| compound | symmetry | case | theory | remark | result |
|---|---|---|---|---|---|
| CoZnO2 | Cm | - | DFT-PBEsol | - | spin polarisation near the Fermi level -88.79 %; maximum site-projected spin moment 2.503 Bohr magnetons |
| DyBi₂O₄F | P4/mmm | - | DFT-PBEsol | - | spin polarisation near the Fermi level -98.80 %; maximum site-projected spin moment 4.924 Bohr magnetons |
| ordered CoGe₀.₅Si₀.₅ | Pmn2₁ | - | DFT-PBEsol | - | spin polarisation near the Fermi level -22.98 %; maximum site-projected spin moment 0.289 Bohr magnetons |
| intermetallic Fe₂RhCoAl₄ | P4/mmm | - | DFT-PBE | - | spin polarisation near the Fermi level -64.30 %; maximum site-projected spin moment 0.708 Bohr magnetons |
| Fe₃Pd₄Ni₂Si₃ (iron palladium nickel silicide) | P-3m1 | - | AM05 | - | spin polarisation near the Fermi level -55.43 %; maximum site-projected spin moment 2.786 Bohr magnetons |
| VSnS₂Se₂ | - | freestanding sheet | DFT-PBE | doubtful | spin polarisation near the Fermi level 44.15 %; maximum site-projected spin moment 0.728 Bohr magnetons |
| SrCaRu2O6 | P4/mmm | at 8 GPa | DFT-PBEsol | - | spin polarisation near the Fermi level 9.12 % |
| VAlO3 | R-3 | -1.5% biaxial strain in the (0001) plane | optB86b-vdW | - | spin polarisation near the Fermi level 96.22 %; maximum site-projected spin moment 1.781 Bohr magnetons |